{"compound": "B₂CoMn₂", "space_group": "P4/mbm", "method": "r²SCAN", "formation energy from the elements [eV/atom]": -0.40}
{"compound": "Pd₄SiSn₃", "space_group": "Pm", "method": "r²SCAN", "formation energy from the elements [eV/atom]": -0.47}
{"compound": "Cl₈Co₂CsK", "space_group": "P1̄", "method": "r²SCAN+U+rVV10", "formation energy from the elements [eV/atom]": -1.26}
{"compound": "yttrium manganate", "space_group": "P2₁/m", "method": "r²SCAN+U", "formation energy from the elements [eV/atom]": -3.01}
{"compound": "Ag₄Sn₃Te₈", "space_group": "R3̄m", "method": "r²SCAN+rVV10", "formation energy from the elements [eV/atom]": -0.10}
{"compound": "LiNaO₃Sn", "space_group": "C2/m", "method": "r²SCAN", "formation energy from the elements [eV/atom]": -1.99}
{"compound": "N₃Ti₂V₄Zn₃", "space_group": "C2/c", "method": "r²SCAN", "formation energy from the elements [eV/atom]": -0.92}
{"compound": "Nb₃RuV₂", "space_group": "Cmmm", "method": "r²SCAN", "formation energy from the elements [eV/atom]": -0.17}
{"compound": "Fr₂I₆LiLu", "space_group": "Fm3̄m", "method": "r²SCAN+rVV10", "formation energy from the elements [eV/atom]": -1.62}
{"compound": "BaCa₅Mg₂", "space_group": "Immm", "method": "r²SCAN", "formation energy from the elements [eV/atom]": 0.02}
{"compound": "Ca2GeAs2", "space_group": "P21/c", "method": "r²SCAN", "formation energy from the elements [eV/atom]": -0.98}
{"compound": "InYZr₂", "space_group": "P4/mmm", "method": "r²SCAN", "formation energy from the elements [eV/atom]": -0.22}